Computed values

Crystal; System; Theory; d(Al_ads–Rh_surf), shortest [Å]; Nearest-neighbor distance from adsorbate Al to surface Al [Å]; d(N_ads–Al_surf), shortest [Å]; Intra-adsorbate Al–N bond length [Å]; Longest intra-adsorbate C-N bond length [Å]; Intra-adsorbate Al–C bond length [Å]
Al(N(CH3)2)(Me-amd) adsorbed on Al/Rh-terminated RhAl(110); Me-amd: N,N'-dimethylacetamidinate; rev-vdW-DF2; 2.44; 2.81; 2.06; 1.94; 1.48; 2.35